| crystal | space group | case | functional | result |
|---|---|---|---|---|
| Nb4InAlC2 | P-6m2 | on the lattice of V4InAlC2 | DFT-LDA | density of states N(E) averaged over approximately EF ± 0.2 eV 0.347 states/eV per atom |
| Nb2Fe3Mo | R-3m, #166 | - | HSE06 hybrid DFT | density of states N(E) averaged over approximately EF ± 0.2 eV 0.776 states/eV per atom |
| Mn2RuGa | P4/mmm | on the lattice of Mn2FeGa | MS2 | density of states N(E) averaged over approximately EF ± 0.2 eV 0.697 states/eV per atom; ⟨vF⟩ 3.142 10⁵ m/s; spin polarisation near the Fermi level 15.57 %; largest on-site spin moment 2.287 μ_B |
| Sc2Co3Ga | R-3m, #166 | - | r2SCAN meta-GGA | density of states N(E) averaged over approximately EF ± 0.2 eV 1.104 states/eV per atom |
| SrPt2SiGe | I4mm | - | r2SCAN meta-GGA | density of states N(E) averaged over approximately EF ± 0.2 eV 0.476 states/eV per atom |
| FeCo2Ni | I4/mmm, #139 | cell parameters taken from FePt2Ni | BLYP | density of states N(E) averaged over approximately EF ± 0.2 eV 1.408 states/eV per atom; ⟨vF⟩ 2.490 10⁵ m/s; spin polarisation near the Fermi level -77.42 %; largest on-site spin moment 2.967 μ_B |
| PtNb2S6 | C2/m | +2.4% biaxial strain in the (001) plane, other dimensions held | r²SCAN+D3(BJ) | density of states N(E) averaged over approximately EF ± 0.2 eV 0.126 states/eV per atom; E_strained − E_unstrained 8.213 meV/atom; average in-plane stress (tensile positive) 2.862 GPa |
| ordered Ge0.5Si0.5C | R3m, #160 | P = 1.5 GPa | GFN1-xTB (tight binding) | density of states N(E) averaged over approximately EF ± 0.2 eV 0.200 states/eV per atom |